According to PBEsol, a (11-20)-oriented slab of Fe<sub>6</sub>Co (parent-cubic {321} orientation, thickness of about 10 Å, with replacement of the outermost iron by manganese) has a DOS within ~0.2 eV of E<sub>F</sub> of 1.111 states/eV per atom, a spin polarisation in the vicinity of the Fermi level of 8.51 % and a maximum spin magnetic moment on a single atom of 3.046 μB.
At the r²SCAN+rVV10 level, the (100) surface of YIr<sub>3</sub> in C2/m (8.6-Å-thick slab) shows an electron work function of 4.48 eV.
At the r2SCAN level, As-site Ga in Ni<sub>2</sub>As in Fm-3m (doped with 6.25% gallium) shows a lattice parameter along the a axis of 5.419 angstrom, an avg. dopant–NN distance (8 neighbors) of 2.376 angstrom and a relative change in volume per atom of -0.089 %.
At the HSE06 level, a neutral Ta vacancy in Ta2RuPt in I4/mmm (32-atom cell) shows a DOS within ~0.4 eV of E<sub>F</sub> of 0.549 states/eV per atom.
At the optB88-vdW level, Sn-site Re in zeta′-Au<sub>5</sub>Sn (site fraction 1/4) shows a DOS within ~0.4 eV of E<sub>F</sub> of 0.438 states/eV per atom.
At the r²SCAN+D4 level, Ga<sub>10</sub>Al<sub>6</sub>PSe<sub>13</sub>S<sub>2</sub> in Pm (dopants close together) (remark: doubtful) shows a defect–defect interaction energy (negative if attractive) of -0.159 eV.
According to PBEsol, Nb-site Ca in niobium tetratelluride in C2/c (site fraction 1/6) has a calculated energy separation between the highest filled and lowest empty states of 0.000 eV.
According to r²SCAN+SOC, the (110) surface of PdPt3Ge2 in Pmc21 (9.9 Å film) has a DOS within ~0.2 eV of E<sub>F</sub> of 0.351 states/eV per atom.
According to TM, the (100) surface of CaRu<sub>2</sub>C<sub>2</sub> in I4/mmm (5.7-Å-thick slab) has an electron work function of 4.36 eV.
At the r2SCAN level, Co<sub>2</sub>AgSn<sub>4</sub> in R-3m shows a cell volume per atom of 19.5 Å³ per atom.
According to HSE06, niobium dioxide in P2<sub>1</sub>/c has a calculated minimum direct energy gap of 1.589 eV.
At the AM05 level, a (001)-oriented slab of MgV<sub>5</sub>Ru<sub>6</sub> (parent-cubic {110} orientation, thickness of about 13 Å, with replacement of the outermost ruthenium by nickel) shows a DOS within ~0.2 eV of E<sub>F</sub> of 1.119 states/eV per atom, a spin polarisation in the vicinity of the Fermi level of 31.01 % and a maximum spin magnetic moment on a single atom of 1.631 μB.
According to TM, ZrWTi<sub>3</sub>C<sub>5</sub> in R3m has a DOS within ~0.4 eV of E<sub>F</sub> of 0.263 states/eV per atom.
According to r2SCAN, a neutral Ni-on-Si antisite in orthorhombic TiNiSi in Pnma (24-atom cell) has a mean outward NN displacement Δr around the defect of -0.023 angstrom and a max. displacement of host atoms of 0.131 angstrom.
At the rev-vdW-DF2 level, In substituting for Hf in HfSnSe4 in P-3m1 (1 in 4) (remark: doubtful) shows a substitutional energy of 3.56 eV.
At the MACE-MPA-0 (machine-learned potential) level, Mn<sub>6</sub>Ge<sub>2</sub>P in P-62m shows a shear modulus (VRH average) of 67.03 GPa, an E<sub>Hill</sub> of 170.3 GPa, an elastic tensor component C<sub>11</sub> of 224.1 GPa, an elastic tensor component C<sub>12</sub> of 80.06 GPa, an elastic tensor component C<sub>13</sub> of 100.5 GPa and an elastic tensor component C<sub>33</sub> of 133.2 GPa.